{"compound": "rock salt MgO", "system": "Sc substitutional on Mg adjacent to a Ga substitutional on Mg, charge +1, spin 1/2, about C2v symmetry, nucleus: Mg with 6 O at 2.07 to 2.11 Å, 4.24 Å from the atom with the most spin, mean of 2 alike", "method": "r2SCAN on HSE06 geometries", "remark": "this charge is never the stable one; the isotropic part lacks core polarization", "isotropic HFCC of magnesium-25 [MHz]": -6.26, "b(²⁵Mg) = (A∥ − a)/2 [MHz]": -0.35}